1. Ta2C (P-3m1, #164), platinum diffusion by exchange with a vacancy, substituting for Ta, as a complex with a vacant Ta site: r²SCAN Bader charge of Pt (at the transition state) -1.35 e, magnetic moment of Pt (at the transition state) 0 μB, relaxation volume (at the transition state) -5.4 Å³, shortest Pt-C distance (at the transition state) 2.25 Å, shortest Pt-Ta distance (at the transition state) 2.65 Å
2. Ni3Si (Pm-3m), Pt on Ni's site: r²SCAN Bader charge of Pt -1.09 e, magnetic moment of Pt 0.01 μB, relaxation volume 6.4 Å³, shortest Pt-Si distance 2.52 Å, shortest Pt-Ni distance 2.52 Å
3. NbN (P-6m2, #187), platinum diffusion by exchange with a vacancy, substituting for N, as a complex with a vacant N site: r²SCAN Bader charge of Pt (at the transition state) -0.99 e, magnetic moment of Pt (at the transition state) 0 μB, relaxation volume (at the transition state) 19.2 Å³, shortest Pt-N distance (at the transition state) 2.11 Å, shortest Pt-Nb distance (at the transition state) 2.37 Å
4. clean Ge(100)-p(2×2) with buckled dimers, Pt atom (bonded to 4 C, and to 2 Ge of the surface) of intact adsorbed Pt(MeCp)Me3, coverage 0.78 × 10¹⁴ cm⁻²: r²SCAN on r²SCAN+rVV10 geometries (remark: partly dissociated, with a bond stretched by over 18%; at best metastable, as a reacted form is lower) Bader charge of Pt (ground state) 0.23 e, Bader charge of Pt (with the core hole, counting its charge) 0.18 e, adsorbate's gain of Bader electrons with the core hole (which overstates the charge transfer) 0.52
5. IrAl (Pm-3m, #221), platinum diffusion by exchange with a vacancy, substituting for Al, as a complex with a vacant Al site: r²SCAN Bader charge of Pt (at the transition state) -2.26 e, magnetic moment of Pt (at the transition state) 0 μB, relaxation volume (at the transition state) 5.4 Å³, shortest Pt-Al distance (at the transition state) 2.32 Å, shortest Pt-Ir distance (at the transition state) 2.63 Å
6. interstitially incorporated Pt in amorphous Ti35Al15N50, initially placed in the largest voids and relaxed, averaged over sites: r²SCAN (remark: a learned potential made the glass) Bader charge of Pt (at the easiest hop's saddle) -1.79 e, Bader volume of Pt (at the easiest hop's saddle) 28.2 Å³, magnetic moment of Pt (at the easiest hop's saddle) 0 μB, distance from Pt to its nearest atom (at the easiest hop's saddle) 2.30 Å
7. bare Pt(111) surface, surface Pt atom (bonded to 9 Pt, and to Mo of the adsorbate; 0.1 Å above the adsorbate-free surface's top heavy atom) beside intact adsorbed MoO2Cl2, coverage 0.94 × 10¹⁴ cm⁻²: r²SCAN on r²SCAN+rVV10 geometries (remark: partly dissociated, with a bond stretched by over 18%) Bader charge of Pt (ground state) -0.26 e, Bader charge of Pt (with the core hole, counting its charge) -0.19 e
8. Pt at an Ru site in a-Ru50Zr50, avg. over sites: r²SCAN (remark: a learned potential made the glass) Bader charge of Pt -1.77 e, Bader volume of Pt 24.0 Å³, magnetic moment of Pt 0 μB, distance from Pt to its nearest atom 2.72 Å
9. Pt at an Ti site in a-Ti47N33O20, avg. over sites: r²SCAN (remark: a learned potential made the glass) Bader charge of Pt -0.49 e, Bader volume of Pt 19.2 Å³, magnetic moment of Pt 0 μB, distance from Pt to its nearest atom 2.05 Å
10. Ni2Si (Pnma), Pt on Ni's site, the lowest of the inequivalent sites: r²SCAN Bader charge of Pt -1.14 e, magnetic moment of Pt 0 μB, relaxation volume 6.4 Å³, shortest Pt-Si distance 2.41 Å, shortest Pt-Ni distance 2.60 Å